DFT results

HISS predicts that a near-interface O vacancy complexed with 2 H atoms at o-HfO2(100)/a-SiO2 (0.3 Å from interface 1, on the orthorhombic HfO2 side) (remark: one site in one model; includes a wider rearrangement of the stack; the passivant doesn't stay bonded at the defect; its depth differs with its charge; not checked against measurements) has a passivation reaction energy with H2 molecules as atom reservoir (exothermic if negative), Fermi level at midgap of orthorhombic HfO2 of -0.72 eV.
DFT (r2SCAN) gives N-for-O substitution with extra H near the interface of a-SiO2 capping a-InGaZnO4 (model 2) (1.5 Å into the a-InGaZnO4 from interface 1) (remark: one site in one model; the defect moves or rebonds away from this site; an unsure charge correction; not checked against measurements) an energy change on passivation, atoms exchanged with H2 molecules, Fermi level at midgap of amorphous InGaZnO4 (negative if exothermic) of -1.45 eV.
DFT (r2SCAN) gives an O vacancy with added 2 H near the interface of HfO2/SiO2 on Si0.75Ge0.25(001) strained to Si (1.3 Å into the amorphous SiO2 from interface 1, the upper (001) face of Si0.75Ge0.25 against SiO2) (remark: one site in one model; not checked against measurements) a passivation reaction energy relative to H2 molecules, with the Fermi level at Si0.75Ge0.25 midgap (negative if exothermic) of -1.35 eV.
hybrid DFT (HSE06) gives an N vacancy with added H near the interface of Si3N4 on Si(001) (0.3 Å into the amorphous Si3N4 from interface 1) (remark: one site in one model; the defect moves or rebonds away from this site; the passivant doesn't stay bonded at the defect; includes a wider rearrangement of the stack; not checked against measurements) a ΔE_pass (molecular H2 reference, EF at Si midgap, negative if exothermic) of 0.44 eV.
HISS predicts that an N dangling bond (backed by two Si) with added H near the interface of Si3N4 on the polar faces of Al0.25Ga0.75N (4.6 Å deep in a-Si3N4 on N-face Al0.25Ga0.75N (000-1), interface 2) (remark: one site in one model; a lower structure may be missing; not checked against measurements) has a passivation reaction energy relative to H2 molecules, with the Fermi level at Al0.25Ga0.75N midgap (negative if exothermic) of -2.26 eV.
hybrid DFT (HSE06) predicts that the H-decorated V_O near the interface between amorphous Al2O3 and the (-201) face of β-Ga2O3 (6.0 Å on the β-Ga2O3 side of interface 1) (remark: one site in one model; the passivant doesn't stay bonded at the defect; its depth differs with its charge; not checked against measurements) has a passivation reaction energy (negative if exothermic) exchanging atoms with H2 molecules (Fermi level at mid-gap of β-Ga2O3) of -0.55 eV.
hybrid DFT (HSE06) gives W_Ga-H complex near the a-HfO2/a-InGa3Zn2O8 interface (1.5 Å into the a-InGa3Zn2O8 from interface 1) (remark: one site in one model; includes a wider rearrangement of the stack; not checked against measurements) an energy change on passivation, atoms exchanged with H2 molecules, Fermi level at midgap of amorphous InGa3Zn2O8 (negative if exothermic) of -2.57 eV.
HSE06+D3(BJ) predicts that a Se vacancy with added 2 H near the interface of amorphous Al2O3 on monolayer WSe2 (1.6 Å inside the WSe2 monolayer, measured from interface 1) (remark: one site in one model; includes a wider rearrangement of the stack; not checked against measurements) has a ΔE_pass vs. H2 molecules, Fermi level at the monolayer WSe2 midgap (exothermic < 0) of -1.08 eV.
DFT (r2SCAN) gives the H-decorated V_O near the interface between amorphous SiO2 and the (-201) face of β-Ga2O3 (1.0 Å on the β-Ga2O3 side of interface 1) (remark: one site in one model; a nearby site is lower; a lower state of another sort isn't counted; the passivant doesn't stay bonded at the defect; its depth differs with its charge; not checked against measurements) a passivation reaction energy (negative if exothermic) exchanging atoms with H2 molecules (Fermi level at mid-gap of β-Ga2O3) of -1.85 eV.
hybrid DFT (HSE06) gives Zn on Ga's site with added H near the interface of Si3N4 on the polar faces of GaN (distance from interface 1 3.5 Å, within GaN, (0001) Ga-face in contact with Si3N4) (remark: one site in one model; its depth differs with its charge; not checked against measurements) a passivation reaction energy relative to H2 molecules, with the Fermi level at GaN midgap (negative if exothermic) of -1.43 eV.
DFT (r2SCAN) gives Ge on Ga's site with added H near the interface of Al2O3 on cation-terminated In0.5Ga0.5As(001) (interface 1 (cation-terminated upper (001) face of In0.5Ga0.5As under Al2O3), 3.6 Å into In0.5Ga0.5As) (remark: one site in one model; the passivant doesn't stay bonded at the defect; includes a wider rearrangement of the stack; not checked against measurements) a passivation reaction energy relative to H2 molecules, with the Fermi level at In0.5Ga0.5As midgap (negative if exothermic) of 0.71 eV.
HISS predicts that a C dangling bond (backed by three C) with added H near the interface of SiO2 on diamond(111) (0.9 Å into the diamond from interface 1) (remark: one site in one model; a lower structure may be missing; not checked against measurements) has a passivation reaction energy (negative if exothermic) exchanging atoms with H2 molecules (Fermi level at mid-gap of diamond) of -2.29 eV.